Simulation summary

formula & space group & system & functional & remark & surface formation energy [J/m²] \\
\hline
ZrCu$_2$Sn(10-10) surface & P6$_3$/mmc, No. 194 & 7.4 Å thick film & r2SCAN+SOC & doubtful: it includes the strain energy of another functional's geometry & 1.80 \\
GdPtP(11-20) surface & P-6m2, No. 187 & 10.3 Å thick film & SevenNet-l3i5 (machine-learned potential) & - & 1.17 \\
MgLaPd(10-10) surface & P-62m, No. 189 & 6.6 Å thick film & r2SCAN meta-GGA & - & 1.04 \\
Ca$_3$Pd$_2$Ag(110) surface & P4/mmm, No. 123 & 7.5 Å thick film & GGA-PBEsol & - & 0.78 \\
Ta4NbW & P4/mmm & (110) surface, 6.9 Å film & PET-OMat-S (machine-learned potential) & - & 2.36 \\
NiCu$_2$Zn$_3$(110) surface & P4/mmm, No. 123 & 3.7 Å thick film & MS1 & doubtful: it includes the strain energy of another functional's geometry & 1.48 \\
Ba$_2$MnB$_2$O$_6$(010) surface & C2/m, No. 12 & 8.0 Å thick film & r2SCAN meta-GGA & not the ground state & 0.96 \\
MgZr$_4$Rh$_5$(110) surface & P4/mmm, No. 123 & 9.2 Å thick film & SevenNet-0 (machine-learned potential) & - & 1.36 \\
RuIrCo$_4$(010) surface & Amm2, No. 38 & 6.5 Å thick film & SevenNet-0 (machine-learned potential) & - & 2.80 \\
Nb$_6$Mo(100) surface & C2/m, No. 12 & 5.1 Å thick film & r2SCAN+SOC & - & 2.53 \\
(101)-oriented ThCr2Si2-type Co$_{2}$Si$_{2}$Sm surface & - & 7.2 Å thin film & GGA-PBEsol & - & 2.09 \\
Fe$_3$PtNi$_2$(100) surface & Pmma, No. 51 & 5.5 Å thick film & r2SCAN meta-GGA & doubtful: it includes the strain energy of another functional's geometry & 2.39 \\